First-principles data

crystal; space group; case; method; remark; Fermi-contact hyperfine coupling a for silicon-29 [MHz]; anisotropic part b of the silicon-29 hyperfine interaction (where A∥ = a + 2b) [MHz]
diamond cubic silicon; -; Cu_i-Zn_Si complex, charge 0, spin 1/2, about Cs symmetry, nucleus: Si with 4 Si at 2.36 to 2.37 Å, 3.82 Å from the atom with the most spin, mean of 2 alike; HSE06 hybrid DFT; the isotropic part lacks core polarization; -12.8; -4.21
4H-silicon carbide; -; P_Si-F_C complex, 4H polytype, charge +1, spin 1/2, on the hexagonal site of Si and the quasi-cubic site of C, about C1 symmetry, nucleus: Si with 4 C at 1.88 to 1.90 Å, 2.96 Å from the atom with the most spin; PBEsol on HSE06 geometries; the isotropic part lacks core polarization; -19.1; -1.60
beta-silicon nitride; #176; O_i-C_Si complex, charge -1, spin 1/2, about C1 symmetry, nucleus: Si with 4 N at 1.71 to 1.75 Å, 1.71 Å from the atom with the most spin; HSE06 hybrid DFT; "this charge is never the stable one; the isotropic part lacks core polarization"; 33.0; -0.79